| Compound | Space group | Theory | ΔHf [eV per atom] |
|---|---|---|---|
| Rb2AuAs | Cmcm | HSE06 | -0.53 |
| La2Ru2Zn | Immm, #71 | PBEsol | -0.21 |
| Bi2AsSeS | C2/m, #12 | LDA | -0.21 |
| HfZrPt2Se4Te4 | Cm, #8 | rVV10 | -0.68 |
| NbZn6Sn | P4/mmm, #123 | r2SCAN+SOC | 0.05 |
| Ga2S2Se | I41md | r2SCAN | -0.79 |
| Pb2GeSn | R-3m | BEEF-vdW | 0.21 |
| Pd6Ag3AuSn2 | Cm, #8 | MACE-MPA-0 (machine-learned potential) | -0.30 |